First-principles data

According to r2SCAN+U, trigonal MnTi5Nb18O36 in P3, trigonal has a shear modulus of 64 GPa and a Young's modulus of 168 GPa.
According to DFT (r2SCAN), Ba3Co2O7 in Ccce has a shear modulus of 54 GPa and a Young's modulus of 137 GPa.
According to DFT (r2SCAN), orthorhombic MnCoAl5 in Cmcm, orthorhombic has a shear modulus of 79 GPa and a Young's modulus of 193 GPa.
At the r2SCAN+rVV10 level, monoclinic Na2Re3Se6 in C2/c, monoclinic shows a shear modulus of 21 GPa and a Young's modulus of 54 GPa.
According to r2SCAN+rVV10, monoclinic BaAs2Se4 in P2_1/c, monoclinic has a shear modulus of 15 GPa and a Young's modulus of 39 GPa.
At the r2SCAN+rVV10 level, tetragonal Zr2TcIn in P4/mmm, tetragonal shows a shear modulus of 63 GPa and a Young's modulus of 163 GPa.
At the r2SCAN+rVV10 level, orthorhombic Rb2HgSe2 in Ibam, orthorhombic shows a shear modulus of 7 GPa and a Young's modulus of 19 GPa.
At the r2SCAN+U level, triclinic Ca16Cr15WO48 in P-1, triclinic shows a shear modulus of 105 GPa and a Young's modulus of 266 GPa.
According to DFT (r2SCAN), orthorhombic TaGe in Immm, orthorhombic has a shear modulus of 84 GPa and a Young's modulus of 217 GPa.
According to r2SCAN+D4, monoclinic As2TeSe6 in C2/m, monoclinic has a shear modulus of 16 GPa and a Young's modulus of 41 GPa.
At the DFT (r2SCAN) level, Zr5Sn3P in P63/mcm shows a shear modulus of 77 GPa and a Young's modulus of 189 GPa.
According to DFT (r2SCAN), monoclinic Ca5MgO6 in C2/m, monoclinic has a shear modulus of 84 GPa and a Young's modulus of 204 GPa.
According to DFT (r2SCAN), orthorhombic Mn2Pt5Ga in Cmmm, orthorhombic has a shear modulus of 80 GPa and a Young's modulus of 212 GPa.
According to DFT (r2SCAN), orthorhombic NdHf4N6 in Cmcm, orthorhombic has a shear modulus of 139 GPa and a Young's modulus of 346 GPa.
According to DFT (r2SCAN), trigonal Co2Al in P-3m1, trigonal has a shear modulus of 108 GPa and a Young's modulus of 269 GPa.
According to DFT (r2SCAN), Hf2Fe3Ir in P63/mmc has a shear modulus of 87 GPa and a Young's modulus of 226 GPa.
At the DFT (r2SCAN) level, hexagonal ScRuSn in P-62m, hexagonal shows a shear modulus of 50 GPa and a Young's modulus of 133 GPa.
At the r2SCAN+rVV10 level, Y2InAl2 in Cmmm shows a shear modulus of 47 GPa and a Young's modulus of 117 GPa.
At the DFT (r2SCAN) level, tetragonal Li7VAs4 in P4_2/nmc, tetragonal shows a shear modulus of 30 GPa and a Young's modulus of 72 GPa.
According to DFT (r2SCAN), orthorhombic NdThCo4 in Pmmm, orthorhombic has a shear modulus of 32 GPa and a Young's modulus of 87 GPa.
According to DFT (r2SCAN), orthorhombic YPd4Si2 in Pnma, orthorhombic has a shear modulus of 44 GPa and a Young's modulus of 119 GPa.
According to r2SCAN+rVV10, hexagonal Sc3AlN2 in P6_3/mmc, hexagonal has a shear modulus of 102 GPa and a Young's modulus of 245 GPa.
At the DFT (r2SCAN) level, Nb48InSi15 in P1 shows a shear modulus of 74 GPa and a Young's modulus of 197 GPa.
At the r2SCAN+rVV10 level, orthorhombic LaMn2GeN in Cmcm, orthorhombic shows a shear modulus of 69 GPa and a Young's modulus of 168 GPa.
At the r2SCAN+rVV10 level, monoclinic Sn2P2Se6 in Pc, monoclinic shows a shear modulus of 14 GPa and a Young's modulus of 34 GPa.
According to r2SCAN+rVV10, monoclinic KNa3Ga4Se6 in C2/m, monoclinic has a shear modulus of 21 GPa and a Young's modulus of 51 GPa.
At the r2SCAN+rVV10 level, orthorhombic Hf3Bi2Sb in Cmcm, orthorhombic shows a shear modulus of 61 GPa and a Young's modulus of 154 GPa.
According to r2SCAN+rVV10, LiCuGa2Te4 in I-4 has a shear modulus of 21 GPa and a Young's modulus of 53 GPa.
According to DFT (r2SCAN), FeIrO4 in I41md has a shear modulus of 86 GPa and a Young's modulus of 230 GPa.
According to r2SCAN+U, Ba8CaNi7F32 in P1 has a shear modulus of 28 GPa and a Young's modulus of 74 GPa.
According to r2SCAN+rVV10, monoclinic Y2O2(O2) in C2/m, monoclinic has a shear modulus of 45 GPa and a Young's modulus of 123 GPa.
At the r2SCAN+rVV10 level, monoclinic PbHg2I6 in C2/c, monoclinic shows a shear modulus of 6 GPa and a Young's modulus of 16 GPa.